Simulation summary

Within a learned potential, harmonic, on a structure that the potential relaxed and DFT didn't, CsAgSnSe3 (Cmcm) (element: Cs) is found to have a lowest optical phonon at Γ (negative if imaginary) by a learned potential of -65 cm⁻¹, a highest phonon at Γ without the LO shift by a learned potential of 212 cm⁻¹, a lowest phonon among the waves that double the cell (negative if imaginary) by a learned potential of -65 cm⁻¹, a most imaginary phonon (negative, or 0 if there is none) by a learned potential of -65 cm⁻¹ and a top of the phonon spectrum by a learned potential of 220 cm⁻¹. orthorhombic CuHgSI (Pna21, No. 33) was studied in HSE06, where its formation energy equals -0.36 eV/atom.